compound; symmetry; method; remark; net magnetic moment μ [Bohr magnetons per atom]
cinnabar HgTe; -; r²SCAN+rVV10; -; 0.00
CsZn2AlTe4; Ima2; HSE06+D3; -; 0.00
orthorhombic ordered CaSe₀.₅S₀.₅; Pmmn; r2SCAN; -; 0.00
triclinic IrInSi₃P₄; P1; r2SCAN; -; 0.00
Ca2FeCr2TiO8; Pmn21; r2SCAN; the magnetic order is undecided; 0.14
BaSc2Se4; Pnma; HSEsol; -; 0.00
triclinic S₃O₇; P1; r2SCAN; -; 0.00
cubic HfOsIrIn; F-43m; r2SCAN; -; 0.00
monoclinic Ni₈OSe₁₅; Cm; r2SCAN; the magnetic order is undecided; 0.00
monoclinic SrPt₄P₆; P2₁/c; r2SCAN; -; 0.00
tetragonal Ag₈PbMg₁₆HgGa₆S₃₂; P-42m; r²SCANh; -; 0.00
Hf7Al2C5; R-3m; r2SCAN; -; 0.00
tetragonal Th₅Au₂Bi; I4/mcm; r²SCAN+rVV10; -; 0.08
B2 RhAl; Pm-3m; r2SCAN; -; 0.00
monoclinic CsSc₁₀Hf₄S₂₄; P2/m; r²SCAN+rVV10; -; 0.00
monoclinic BaSr₂Si₃N₆; P2₁/c; r²SCAN+rVV10; -; 0.00
tetragonal VF₅; P-4; r²SCAN+rVV10; -; 0.00
tetragonal La₂HgO₂; I4/mmm; r2SCAN; -; 0.00
orthorhombic ZrSnSe₄; Cmc2₁; rev-vdW-DF2; -; 0.00
orthorhombic Zr₃Ir₄Si₄; Immm; LDA; -; 0.00
trigonal CaAu(BF₄)F₆; P3; r²SCAN+rVV10; -; 0.00
Hf8N5; P-4m2; r2SCAN; -; 0.00
trigonal Ti₄RuSe₈; P-3m1; r2SCAN; -; 0.00
triclinic ZrNb₂Cl₆; P-1; r²SCAN+rVV10; -; 0.00